We ran r2SCAN on Zn2SnO4 (P4122) doped with 1.5×10^21 cm^-3 Ta on Zn sites (6.25% substitution) (periodically repeated neutral dopants, site with 6 O neighbors and point symmetry 1, r2SCAN lattice constants of the pristine host, no SOC) (remark: not checked against measurements; its carriers are neither clearly free nor bound) and found that its mean energy of the second-lowest majority-spin Ta d level in the conduction band (above the valence band edge) is 4.79 eV, its bottom of the second-lowest majority-spin Ta d level in the conduction band (above the valence band edge) is 4.33 eV, its top of the second-lowest majority-spin Ta d level in the conduction band (above the valence band edge) is 5.43 eV, its filling of the second-lowest majority-spin Ta d level in the conduction band is 0.0 % and its share on Ta of the second-lowest majority-spin Ta d level in the conduction band is 48 %.